formula & system & theory & remark & result \\
\hline
Zn on Si's site near the interface of amorphous SiO2 on amorphous InGaZnO4 & 1.1 Å into the amorphous SiO2 from interface 1, at a site bonded to 4 O & HSE06 & one site in one model; includes a wider rearrangement of the stack; involves a charge at which the stack's own anions bond to each other; not converged with the cell's size; this method missed its lab check; includes rebonding & vertical charge transition level above the VBM of amorphous InGaZnO₄ (charge +1 → 0) 2.57 eV; relaxation energy after the vertical transition from charge +1 to 0 1.93 eV; vertical charge transition level above the VBM of amorphous InGaZnO₄ (charge 0 → +1) -0.10 eV; relaxation energy after the vertical transition from charge 0 to +1 0.73 eV; configuration coordinate displacement ΔQ for the +1/0 transition 37.6 amu^½ Å \\
near-interfacial O_i defect in an a-HfO₂/a-InGaZnO₄ stack & in the amorphous InGaZnO₄ layer, 5.9 Å away from interface 2, 0 state bound to 1 In + 1 O + 1 Zn, -2 state to 1 Ga + 1 In + 1 Zn & HSE06 & one site in one model; a metastable level; its depth differs with its charge; this method missed its lab check; includes rebonding & vertical charge transition level above the VBM of amorphous InGaZnO₄ (charge -1 → -2) 3.20 eV; relaxation energy after the vertical transition from charge -1 to -2 1.80 eV; configuration coordinate displacement ΔQ for the -1/-2 transition 8.7 amu^½ Å \\